HF attack on a SiHF₂-GeH₃ cluster representing SiGe with Si–Ge bond rupture in aqueous medium (3 further explicit waters, etchant at 1 mol/L, associative path) was studied in ωB97M-V/SMD//B3LYP-D4 (remark: this method missed its lab check; ωB97M-V's barriers for Ge and SiGe are far above those from measured etch rates), where its largest free energy barrier at 25 °C measured from the reactants or any preceding minimum equals 64.1 kJ mol⁻¹, its common logarithm of the transition-state theory (TST) rate per bond per second in 1 molar etchant at 25 °C equals 1.6 and its log k2 (Eyring, per bond, k2 in M⁻¹ s⁻¹, 25 °C, infinite dilution) equals 1.6. Ge–O bond cleavage in Ge(OH)₂F-OSiH₃ (a cluster model of SiGe oxide) by H₃PO₄ in aqueous solution (3 further explicit waters, etchant at 1 mol/L, associative path) was studied in r²SCAN-D4/SMD//B3LYP-D4 (remark: this method missed its lab check), where its largest free energy barrier at 25 °C measured from the reactants or any preceding minimum equals 50.4 kJ mol⁻¹ and its common logarithm of the transition-state theory (TST) rate per bond per second in 1 molar etchant at 25 °C equals 4.0. Within r²SCAN-D4/SMD//B3LYP-D4, aqueous-phase Si–O bond scission in the SiO₂ cluster model Si(OSiH₃)₃-OH by CH3COOH (3 further explicit waters, etchant at 1 mol/L, associative path) (remark: this method missed its lab check) is found to have a largest free energy barrier at 25 °C measured from the reactants or any preceding minimum of 66.5 kJ mol⁻¹ and a common logarithm of the transition-state theory (TST) rate per bond per second in 1 molar etchant at 25 °C of 1.1. the oxidation of the Si-Ge bond in the SiGe cluster model SiH(GeH₃)F-GeH₃ by aqueous peracetic acid (3 further explicit waters, etchant at 1 mol/L, multistep oxidation) was studied in ωB97M-V/C-PCM//B3LYP-D4 (remark: this method missed its lab check; ωB97M-V's barriers for Ge and SiGe are far above those from measured etch rates), where its largest free energy barrier at 25 °C measured from the reactants or any preceding minimum equals 89.4 kJ mol⁻¹ and its common logarithm of the transition-state theory (TST) rate per bond per second in 1 molar etchant at 25 °C equals -2.9. Within DLPNO-CCSD(T)/CBS//B3LYP-D4 plus ωB97M-V/SMD solvation, the Si-O bond-breaking step in wet etching of low-k SiCOH (modeled by the Si(CH₃)₃-OH cluster) by HF in water (3 further explicit waters, etchant at 1 mol/L, direct path with no adduct) (remark: this method missed its lab check) is found to have a largest free energy barrier at 25 °C measured from the reactants or any preceding minimum of 107.6 kJ mol⁻¹ and a common logarithm of the transition-state theory (TST) rate per bond per second in 1 molar etchant at 25 °C of -6.1. the aqueous cleavage of the Si-O bond of SiF2-O in the ring SiF2O(SiH2O)3 (a cluster model of SiO2) by F⁻ (3 further explicit waters, etchant at 1 mol/L, associative path) was studied in ωB97M-V/C-PCM//B3LYP-D4 (remark: this method missed its lab check), where its largest free energy barrier at 25 °C measured from the reactants or any preceding minimum equals 54.6 kJ mol⁻¹ and its common logarithm of the transition-state theory (TST) rate per bond per second in 1 molar etchant at 25 °C equals 3.2. aqueous Si–N bond cleavage in Si(OH)₃-NHSi(OH)₃ (Si3N4 cluster model) by H2O with the assistance of H₃PO₄ (3 further explicit waters, etchant at 1 mol/L, associative path) was studied in PBE0-D3(BJ)/SMD//B3LYP-D4 (remark: this method missed its lab check; ωB97M-V's Si-N barriers are far below those from measured etch rates), where its largest free energy barrier at 25 °C measured from the reactants or any preceding minimum equals 43.2 kJ mol⁻¹ and its common logarithm of the transition-state theory (TST) rate per bond per second in 1 molar etchant at 25 °C equals 5.2. Within DLPNO-CCSD(T)/CBS//B3LYP-D4 plus ωB97M-V/SMD solvation, the aqueous reaction of HF with Si(OH)₂F–NHSiH₃ (a molecular model of silicon nitride) to cleave the Si–N linkage (3 further explicit waters, etchant at 1 mol/L, associative path) (remark: this method missed its lab check; ωB97M-V's Si-N barriers are far below those from measured etch rates) is found to have a largest free energy barrier at 25 °C measured from the reactants or any preceding minimum of 51.9 kJ mol⁻¹ and a common logarithm of the transition-state theory (TST) rate per bond per second in 1 molar etchant at 25 °C of 3.7. Within r²SCAN-D4/SMD//B3LYP-D4, the aqueous oxidation of the Si-Ge bond of Si(OSiH3)3-GeH3 (a cluster model of SiGe under its native oxide) by H2O2 (3 further explicit waters, etchant at 1 mol/L, an alternative to the lowest path found, multistep oxidation) (remark: this method missed its lab check; a structure keeps a stray imaginary mode; ωB97M-V's barriers for Ge and SiGe are far above those from measured etch rates) is found to have a largest free energy barrier at 25 °C measured from the reactants or any preceding minimum of 60.8 kJ mol⁻¹. Si-N bond breaking by HF(aq) plus H₃O⁺(aq) in SiBN modeled as a Si(NH₂)₃-NHBH₂ cluster (3 further explicit waters, etchant at 1 mol/L, its parts already together, associative path) was studied in PBE0-D3(BJ)/SMD//B3LYP-D4 (remark: this method missed its lab check; probably overstates the barrier, as another protonated group would leave first; ωB97M-V's Si-N barriers are far below those from measured etch rates), where its largest free energy barrier at 25 °C measured from the reactants or any preceding minimum equals 115.3 kJ mol⁻¹ and its decadic logarithm of the Eyring–Polanyi rate per bond in s⁻¹ at 25 °C with the pre-formed etchant complex at 1 mol dm⁻³ equals -7.4. the aqueous cleavage of the Si-O bond of Si(CH2NH2)(OH)2-OSiH3 (a cluster model of a low-k film or a silane's monolayer) by HF with H3O⁺ (3 further explicit waters, etchant at 1 mol/L, its parts already together, associative path) was studied in PBE0-D3(BJ)/SMD//B3LYP-D4 (remark: this method missed its lab check), where its largest free energy barrier at 25 °C measured from the reactants or any preceding minimum equals 29.4 kJ mol⁻¹ and its decadic logarithm of the Eyring–Polanyi rate per bond in s⁻¹ at 25 °C with the pre-formed etchant complex at 1 mol dm⁻³ equals 7.6. Within ωB97M-V/C-PCM//B3LYP-D4, the aqueous cleavage of the Nb-N bond of NbO(OH)2-NHNbO(OH)2 (a cluster model of the oxidised surface of a nitride of Nb) by HF (3 further explicit waters, etchant at 1 mol/L, a path on which the metal first binds the new group) (remark: this method missed its lab check; the metal has fewer neighbors than in many solids, so may react far more easily than its film; the metal may hold too few waters; ωB97M-V's barriers on metals are below measured ones; forms with a further bridge, which can be much lower, were left out) is found to have a largest free energy barrier at 25 °C measured from the reactants or any preceding minimum of 49.4 kJ mol⁻¹ and a common logarithm of the transition-state theory (TST) rate per bond per second in 1 molar etchant at 25 °C of 4.1. Within r²SCAN-D4/SMD//B3LYP-D4, Si–Ge bond cleavage in SiH₂(GeH₃)-GeH₃ (a cluster model of SiGe) by aqueous F⁻ in the presence of NH₄⁺ (3 further explicit waters, etchant at 1 mol/L, its parts already together, direct path with no adduct) (remark: this method missed its lab check; rough, as its top isn't a saddle; a lower path may exist; ωB97M-V's barriers for Ge and SiGe are far above those from measured etch rates) is found to have a largest free energy barrier at 25 °C measured from the reactants or any preceding minimum of 102.7 kJ mol⁻¹ and a decadic logarithm of the Eyring–Polanyi rate per bond in s⁻¹ at 25 °C with the pre-formed etchant complex at 1 mol dm⁻³ of -5.2. Within r²SCAN-D4/SMD//B3LYP-D4, the neutral hydrolysis of the Si–O bond of the borosilicate glass model cluster SiF₃–OB(OH)₂ in water (3 further explicit waters, in pure water, associative path) (remark: this method missed its lab check) is found to have a largest free energy barrier at 25 °C measured from the reactants or any preceding minimum of 26.9 kJ mol⁻¹ and a log10 of the Eyring rate constant per bond (s⁻¹) in pure water at 25 °C of 8.1. Within ωB97M-V/SMD//B3LYP-D4, the wet chemical oxidation of the Si-Si bond in silicon (cluster model Si(SiH₃)₂(OH)-SiH₃) by aqueous ClO⁻ (3 further explicit waters, etchant at 1 mol/L, multistep oxidation) (remark: this method missed its lab check) is found to have a largest free energy barrier at 25 °C measured from the reactants or any preceding minimum of 44.6 kJ mol⁻¹, a common logarithm of the transition-state theory (TST) rate per bond per second in 1 molar etchant at 25 °C of 5.0 and a log k2 (Eyring, per bond, k2 in M⁻¹ s⁻¹, 25 °C, infinite dilution) of 5.0. Within r²SCAN-D4/SMD//B3LYP-D4, the breaking of the Ga-P bond in a cluster model of GaP, Ga(OH)₂(H₂O)-PH₂, on reaction with OH⁻ in the aqueous phase (6 further explicit waters, etchant at 1 mol/L, hydrolysis) (remark: this method missed its lab check; the metal has fewer neighbors than in many solids, so may react far more easily than its film; the metal may hold too few waters; ωB97M-V's barriers on metals are below measured ones) is found to have a largest free energy barrier at 25 °C measured from the reactants or any preceding minimum of 82.8 kJ mol⁻¹ and a common logarithm of the transition-state theory (TST) rate per bond per second in 1 molar etchant at 25 °C of -1.7. the breaking of the Si–O bond by aqueous H₃PO₄ in a Si(NH₂)₂(OH)-OSiH₃ cluster representing silicon oxynitride (3 further explicit waters, etchant at 1 mol/L, associative path) was studied in ωB97M-V/SMD//B3LYP-D4 (remark: this method missed its lab check; probably overstates the barrier, as another protonated group would leave first; a lower path may exist), where its largest free energy barrier at 25 °C measured from the reactants or any preceding minimum equals 72.4 kJ mol⁻¹, its common logarithm of the transition-state theory (TST) rate per bond per second in 1 molar etchant at 25 °C equals 0.1 and its log k2 (Eyring, per bond, k2 in M⁻¹ s⁻¹, 25 °C, infinite dilution) equals 10.0. the aqueous cleavage of the Si-H bond of Si(OSiH3)3-H (a cluster model of silicon's native oxide) by HF with acetic acid (3 further explicit waters, etchant at 1 mol/L, its parts already together, associative path) was studied in ωB97M-V/SMD//B3LYP-D4 (remark: this method missed its lab check), where its largest free energy barrier at 25 °C measured from the reactants or any preceding minimum equals 80.9 kJ mol⁻¹ and its decadic logarithm of the Eyring–Polanyi rate per bond in s⁻¹ at 25 °C with the pre-formed etchant complex at 1 mol dm⁻³ equals -1.4. Within PBE0-D3(BJ)/SMD//B3LYP-D4, the HF-assisted [GeF₄-F]⁻ + H2O reaction (Ge–F bond cleavage, aqueous) (3 further explicit waters, etchant at 1 mol/L, associative path) (remark: this method missed its lab check) is found to have a largest free energy barrier at 25 °C measured from the reactants or any preceding minimum of 56.6 kJ mol⁻¹ and a common logarithm of the transition-state theory (TST) rate per bond per second in 1 molar etchant at 25 °C of 2.9. Within LC-ωPBE-D3(BJ)/SMD//B3LYP-D4, HCl attack on an In(OH)F(H₂O)-OIn(OH)₂(H₂O) cluster representing In₂O₃ with In–O bond rupture in aqueous medium (3 further explicit waters, etchant at 1 mol/L, its parts already together, an alternative to the lowest path found, a path on which the metal first binds the new group) (remark: this method missed its lab check; the metal has fewer neighbors than in many solids, so may react far more easily than its film; the metal may hold too few waters; ωB97M-V's barriers on metals are below measured ones; forms with a further bridge, which can be much lower, were left out) is found to have a largest free energy barrier at 25 °C measured from the reactants or any preceding minimum of 43.2 kJ mol⁻¹. Within ωB97M-V/SMD//B3LYP-D4, NH₃ attack on a Ge(SiH₃)(OH)₂-SiH₃ cluster representing SiGe with Ge–Si bond rupture in aqueous medium (3 further explicit waters, etchant at 1 mol/L, direct path with no adduct) (remark: this method missed its lab check; ωB97M-V's barriers for Ge and SiGe are far above those from measured etch rates) is found to have a largest free energy barrier at 25 °C measured from the reactants or any preceding minimum of 141.0 kJ mol⁻¹, a common logarithm of the transition-state theory (TST) rate per bond per second in 1 molar etchant at 25 °C of -11.9 and a log k2 (Eyring, per bond, k2 in M⁻¹ s⁻¹, 25 °C, infinite dilution) of -11.9. Within r²SCAN-D4/SMD//B3LYP-D4, the aqueous oxidation of the Ge-Si bond of GeH(SiH3)(OH)-SiH3 (a cluster model of SiGe) by peracetic acid (3 further explicit waters, etchant at 1 mol/L, an alternative to the lowest path found, one-step oxidation) (remark: this method missed its lab check; ωB97M-V's barriers for Ge and SiGe are far above those from measured etch rates) is found to have a largest free energy barrier at 25 °C measured from the reactants or any preceding minimum of 54.0 kJ mol⁻¹. the aqueous cleavage of the Sn-O bond of Sn(OH)3-OGa(OH)2(H2O) (a cluster model of an oxide of In, Ga, Zn or Sn, such as IGZO or ITO) by HF (3 further explicit waters, etchant at 1 mol/L, a path on which the metal first binds the new group) was studied in r²SCAN-D4/SMD//B3LYP-D4 (remark: this method missed its lab check; the metal has fewer neighbors than in many solids, so may react far more easily than its film; the metal may hold too few waters; ωB97M-V's barriers on metals are below measured ones; forms with a further bridge, which can be much lower, were left out), where its largest free energy barrier at 25 °C measured from the reactants or any preceding minimum equals 51.9 kJ mol⁻¹ and its common logarithm of the transition-state theory (TST) rate per bond per second in 1 molar etchant at 25 °C equals 3.7. Within PBE0-D3(BJ)/SMD//B3LYP-D4, the aqueous cleavage of the Si-N bond of Si(NH2)3-NHSiF3 (a cluster model of silicon nitride) by HF2⁻ (3 further explicit waters, etchant at 1 mol/L, associative path) (remark: this method missed its lab check; probably overstates the barrier, as another protonated group would leave first; ωB97M-V's Si-N barriers are far below those from measured etch rates) is found to have a largest free energy barrier at 25 °C measured from the reactants or any preceding minimum of 69.5 kJ mol⁻¹ and a common logarithm of the transition-state theory (TST) rate per bond per second in 1 molar etchant at 25 °C of 0.6. the aqueous cleavage of the Ge-H bond of GeH(GeH3)2-H (a cluster model of germanium) by OH⁻ (3 further explicit waters, etchant at 1 mol/L, direct path with no adduct) was studied in LC-ωPBE-D3(BJ)/SMD//B3LYP-D4 (remark: this method missed its lab check; rough, as its top isn't a saddle; ωB97M-V's barriers for Ge and SiGe are far above those from measured etch rates), where its largest free energy barrier at 25 °C measured from the reactants or any preceding minimum equals 126.7 kJ mol⁻¹ and its common logarithm of the transition-state theory (TST) rate per bond per second in 1 molar etchant at 25 °C equals -9.4. Within ωB97M-V/C-PCM//B3LYP-D4, H₃PO₄ attack on a Si(OH)₃-N(CH₃)₂ cluster representing SiCN with Si–N bond rupture in aqueous medium (3 further explicit waters, etchant at 1 mol/L, associative path) (remark: this method missed its lab check; ωB97M-V's Si-N barriers are far below those from measured etch rates) is found to have a largest free energy barrier at 25 °C measured from the reactants or any preceding minimum of 25.8 kJ mol⁻¹ and a common logarithm of the transition-state theory (TST) rate per bond per second in 1 molar etchant at 25 °C of 8.3. the Zn(OH)(H₂O)₂-OGa(OH)₂(H₂O) + HF₂⁻ reaction in water (Zn-O cleavage, cluster model of In, Ga, Zn or Sn oxide, e.g. IGZO, ITO) (3 further explicit waters, etchant at 1 mol/L, a path on which the metal first binds the new group) was studied in ωB97M-V/SMD//B3LYP-D4 (remark: this method missed its lab check; the metal has fewer neighbors than in many solids, so may react far more easily than its film; the metal may hold too few waters; ωB97M-V's barriers on metals are below measured ones; forms with a further bridge, which can be much lower, were left out), where its largest free energy barrier at 25 °C measured from the reactants or any preceding minimum equals 13.4 kJ mol⁻¹ and its common logarithm of the transition-state theory (TST) rate per bond per second in 1 molar etchant at 25 °C equals 10.4. HF attack on a GeHF₂-SiH₃ cluster representing SiGe with Ge–Si bond rupture in aqueous medium (3 further explicit waters, etchant at 1 mol/L, an alternative to the lowest path found, associative path) was studied in DLPNO-CCSD(T)/CBS//B3LYP-D4 plus ωB97M-V/SMD solvation (remark: this method missed its lab check; ωB97M-V's barriers for Ge and SiGe are far above those from measured etch rates), where its largest free energy barrier at 25 °C measured from the reactants or any preceding minimum equals 210.1 kJ mol⁻¹. the aqueous cleavage of the Hf-N bond of Hf(NH2)3-NHHf(NH2)3 (a cluster model of a nitrogen-rich nitride of Hf) by OH⁻ (3 further explicit waters, etchant at 1 mol/L, hydrolysis) was studied in r²SCAN-D4/SMD//B3LYP-D4 (remark: this method missed its lab check; the metal has fewer neighbors than in many solids, so may react far more easily than its film; the metal may hold too few waters; ωB97M-V's barriers on metals are below measured ones; forms with a further bridge, which can be much lower, were left out), where its largest free energy barrier at 25 °C measured from the reactants or any preceding minimum equals 45.8 kJ mol⁻¹ and its common logarithm of the transition-state theory (TST) rate per bond per second in 1 molar etchant at 25 °C equals 4.8. Within r²SCAN-D4/SMD//B3LYP-D4, the aqueous cleavage of the Si-O bond of Si(OH)3-OSi(OH)3 (a cluster model of SiO2) by water (helped by acetic acid) (3 further explicit waters, etchant at 1 mol/L, associative path) (remark: this method missed its lab check) is found to have a largest free energy barrier at 25 °C measured from the reactants or any preceding minimum of 72.6 kJ mol⁻¹ and a common logarithm of the transition-state theory (TST) rate per bond per second in 1 molar etchant at 25 °C of 0.1. Within LC-ωPBE-D3(BJ)/SMD//B3LYP-D4, HF-mediated Si–O bond cleavage of SiH₃-OH in water (3 further explicit waters, etchant at 1 mol/L, associative path) (remark: this method missed its lab check) is found to have a largest free energy barrier at 25 °C measured from the reactants or any preceding minimum of 53.0 kJ mol⁻¹ and a common logarithm of the transition-state theory (TST) rate per bond per second in 1 molar etchant at 25 °C of 3.5. Within r²SCAN-D4/SMD//B3LYP-D4, the aqueous cleavage of the Si-N bond of Si(NH2)3-N(SiH3)2 (a cluster model of silicon nitride) by water (helped by H3PO4) (3 further explicit waters, etchant at 1 mol/L, an alternative to the lowest path found, associative path) (remark: this method missed its lab check; ωB97M-V's Si-N barriers are far below those from measured etch rates) is found to have a largest free energy barrier at 25 °C measured from the reactants or any preceding minimum of 89.7 kJ mol⁻¹.